First-principles data

crystal, space group, system, method, remark, formation energy [eV]
Zr5AlSb3, P63/mcm, "neutral Al vacancy, 36-atom cell, from the pure elements", r2SCAN-L, doubtful: it includes the strain energy of another functional's geometry, 1.24
CdLaCsTe3, #63, "neutral lanthanum-on-cadmium antisite, vs. pure elements, 36 atoms/cell", HSE, -, -0.62
AlPd2Ba, #166, "neutral barium vacancy, vs. pure elements, 52 atoms/cell", HSE, doubtful: it includes the strain energy of another functional's geometry, 2.76
Zn2NiRh4Hf, #123, "neutral nickel-on-hafnium antisite, vs. pure elements, 32 atoms/cell", PET-OMat-S (machine-learned potential), -, 3.15
ferrous pyrophosphate, #14, "neutral interstitial copper atom, vs. pure elements, 44 atoms/cell", r2SCAN+rVV10, -, 3.58
Ga4Pt5Ba2, #69, "neutral platinum vacancy (site 1 of 3), vs. pure elements, 33 atoms/cell", PET-OMAD-S (machine-learned potential), -, 1.88
RhPoBr, -, "neutral polonium vacancy in a sheet, vs. pure elements, 36 atoms/cell", HSE, -, 3.13
MoVTi6C4, #160, "neutral titanium vacancy (site 1 of 2), vs. pure elements, 24 atoms/cell", r2SCAN+SOC, doubtful: it includes the strain energy of another functional's geometry, 4.19
Zn7SeTe6, #160, "neutral tellurium vacancy (site 5 of 6), vs. pure elements, 42 atoms/cell", MS1, doubtful: it includes the strain energy of another functional's geometry, 3.17
IrRuYSi2, #119, "neutral yttrium vacancy, vs. pure elements, 25 atoms/cell", HSE, doubtful: it includes the strain energy of another functional's geometry, 5.43
Zr5Ru, P4/mmm, "neutral Ru vacancy, 24-atom cell, Zr-rich", GGA-PBEsol, -, 0.78
In2Ag3AuNi6, #156, "neutral indium vacancy (13-fold site), vs. pure elements, 36 atoms/cell", GGA-PBEsol, -, 2.29
Nb3TiZr2N6, #156, "neutral nitrogen vacancy (site 5 of 6), vs. pure elements, 48 atoms/cell", SevenNet-0 (machine-learned potential), -, 1.81
MgHgS2, Pmc21, "neutral S vacancy (site 2 of 2), 32-atom cell, from the pure elements", GGA-PBEsol, -, 2.18
Ga2Ni5Pt, #139, "neutral nickel vacancy (next to 4 Ga, 6 Ni and 2 Pt), vs. pure elements, 32 atoms/cell", GGA-PBEsol, -, 1.38
AlGaInP3, #4, "neutral gallium vacancy, vs. pure elements, 24 atoms/cell", r2SCAN+D4, -, 4.82